Compound	Symmetry	Method	Result
LaPd₂Si	No. 166	PET-OMAD-S (machine-learned potential)	elastic stiffness coefficient c44 9.90 GPa; Poisson's ratio (Voigt–Reuss–Hill average) 0.400; polycrystalline longitudinal elastic wave velocity vl 3.976 km/s; aggregate shear-wave velocity VS 1.625 km/s; Debye temperature from elastic constants 202.8 K
BaLa₂Ag	No. 99	PET-MAD-S 1.6 (machine-learned potential)	elastic stiffness coefficient c44 13.50 GPa; Poisson's ratio (Voigt–Reuss–Hill average) 0.283; polycrystalline longitudinal elastic wave velocity vl 2.588 km/s; aggregate shear-wave velocity VS 1.424 km/s; Debye temperature from elastic constants 143.3 K
Ti₂HfZn₃	No. 123	DFT-PBEsol	elastic stiffness coefficient c44 98.70 GPa; Poisson's ratio (Voigt–Reuss–Hill average) 0.321
CdIn₂GeSb₄	No. 121	DFT-r2SCAN	elastic stiffness coefficient c44 29.79 GPa; maximum phonon frequency at Γ (simulation cell) 210.2 cm-1; Poisson's ratio (Voigt–Reuss–Hill average) 0.285; polycrystalline longitudinal elastic wave velocity vl 3.654 km/s; aggregate shear-wave velocity VS 2.004 km/s; Debye temperature from elastic constants 206.5 K